Computed values

## La2ZrPd9 (P4/mmm), neutral La vacancy, 24-atom cell, from the pure elements
PET-MAD-S 1.6 (machine-learned potential) results
formation energy: 4.52 eV

## Hf2MoPd intermetallic (Fm-3m), neutral Pd monovacancy (VPd), 32-atom simulation cell, with respect to the elemental phases
vdW-DF2 results
remark: doubtful: it includes the strain energy of another functional's geometry
formation energy: 2.24 eV

## barium bismuth niobium oxide Ba2BiNbO6 (R3), neutral Nb interstitial (Nb_i), 30-atom simulation cell, with respect to the elemental phases
DFT (PBEsol) results
formation energy: 0.24 eV

## Li2SrAsH (Cmcm), neutral H vacancy, 40-atom cell, from the pure elements
r2SCAN meta-GGA results
formation energy: 1.18 eV

## lanthanum yttrium scandium oxide La2YScO6 (Pm), neutral O monovacancy (VO) (site 6 of 6), 30-atom simulation cell, with respect to the elemental phases
LAK results
remark: doubtful: it includes the strain energy of another functional's geometry
formation energy: 6.71 eV

## In2GaAlSb4 (Pm), neutral Sb vacancy (site 5 of 8), 32-atom cell, from the pure elements
DFT-LDA results
remark: doubtful: it includes the strain energy of another functional's geometry
formation energy: 2.38 eV

## InGa4As2Sb3 (Cm), neutral antisite Ga on the As sublattice (GaAs), 30-atom simulation cell, with respect to the elemental phases
r2SCAN meta-GGA results
remark: doubtful: it includes the strain energy of another functional's geometry
formation energy: 1.54 eV

## La4As3Se (P2/c), neutral antisite As on the Se sublattice (AsSe), 32-atom simulation cell, with respect to the elemental phases
DFT (PBEsol) results
formation energy: 1.21 eV

## Ta3W3C2N4 (P3m1), neutral N monovacancy (VN) (site 1 of 4), 48-atom simulation cell, with respect to the elemental phases
PET-OMat-S (machine-learned potential) results
formation energy: 3.07 eV

## B3PAsSb (Cm), neutral antisite P on the As sublattice (PAs), 36-atom simulation cell, with respect to the elemental phases
HSE06 hybrid DFT results
remark: doubtful: it includes the strain energy of another functional's geometry
formation energy: -0.54 eV

## MgZn3SSe3 (Cm), neutral antisite Mg on the Zn sublattice (MgZn) (site 1 of 3), 32-atom simulation cell, with respect to the elemental phases
PET-MAD-S 1.6 (machine-learned potential) results
formation energy: -1.18 eV

## Nb4VC2N3 (Amm2), neutral Nb monovacancy (v_Nb) (site 2 of 4), 50-atom simulation cell, with respect to the elemental phases
DFT (PBEsol) results
formation energy: 3.33 eV

## Al7As3Sb4 (R3m), neutral Sb-on-As antisite (site 3 of 3), 42-atom cell, from the pure elements
r2SCAN meta-GGA results
formation energy: 0.58 eV

## RuPd7 (Fm-3m), neutral O interstitial, 32-atom cell, Ru-rich
vdW-DF-C09 results
remark: doubtful: it includes the strain energy of another functional's geometry
formation energy: -0.22 eV

## MgZnGa2Al2O8 (Imm2), neutral antisite Ga on the Al sublattice (GaAl), 28-atom simulation cell, with respect to the elemental phases
r2SCAN meta-GGA results
formation energy: 3.18 eV

## cadmium mercury telluride Cd2HgTe3 (Cm), neutral Cd monovacancy (VCd) (site 2 of 4), 36-atom simulation cell, with respect to the elemental phases
r2SCAN meta-GGA results
formation energy: 2.69 eV